Calculated properties

binary-encounter-Bethe (BEB) theory on Hartree-Fock orbitals with an ωB97M-V threshold predicts that gaseous iPrCpH (name: 1-isopropylcyclopentadiene) (remark: not checked against measurements) has a total electron-impact ionization cross section at 8 eV of 0.00300 Å², a total electron-impact ionization cross section at 10 eV of 0.480 Å², a total electron-impact ionization cross section at 12 eV of 1.03 Å², a total electron-impact ionization cross section at 15 eV of 2.58 Å², a total electron-impact ionization cross section at 20 eV of 6.51 Å² and a total electron-impact ionization cross section at 30 eV of 12.6 Å².
binary-encounter-Bethe (BEB) theory on Hartree-Fock orbitals with an ωB97M-V threshold gives gaseous Hf(NMe2)3(OMe) (name: tris(dimethylamido)(methoxo)hafnium) (remark: not checked against measurements; Hartree-Fock's electronic state may differ from DFT's) a total electron-impact ionization cross section at 8 eV of 0.0479 Å², a total electron-impact ionization cross section at 10 eV of 0.708 Å², a total electron-impact ionization cross section at 12 eV of 1.74 Å², a total electron-impact ionization cross section at 15 eV of 4.30 Å², a total electron-impact ionization cross section at 20 eV of 10.7 Å² and a total electron-impact ionization cross section at 30 eV of 20.7 Å².
binary-encounter-Bethe (BEB) theory on Hartree-Fock orbitals with an ωB97M-V threshold gives gaseous Ru(allyl)(CO) (name: (allyl)(carbonyl)ruthenium) (remark: not checked against measurements; Hartree-Fock's electronic state may differ from DFT's) a total electron-impact ionization cross section at 8 eV of 0.0427 Å², a total electron-impact ionization cross section at 10 eV of 0.417 Å², a total electron-impact ionization cross section at 12 eV of 1.38 Å², a total electron-impact ionization cross section at 15 eV of 3.04 Å², a total electron-impact ionization cross section at 20 eV of 6.14 Å² and a total electron-impact ionization cross section at 30 eV of 10.9 Å².
binary-encounter-Bethe (BEB) theory on Hartree-Fock orbitals with an ωB97M-V threshold gives gaseous Rh(C5Me5)(C2H4) (name: (ethylene)(pentamethylcyclopentadienyl)rhodium) (remark: not checked against measurements; Hartree-Fock's electronic state may differ from DFT's) a total electron-impact ionization cross section at 8 eV of 0.576 Å², a total electron-impact ionization cross section at 10 eV of 1.42 Å², a total electron-impact ionization cross section at 12 eV of 2.92 Å², a total electron-impact ionization cross section at 15 eV of 5.86 Å², a total electron-impact ionization cross section at 20 eV of 13.1 Å² and a total electron-impact ionization cross section at 30 eV of 23.9 Å².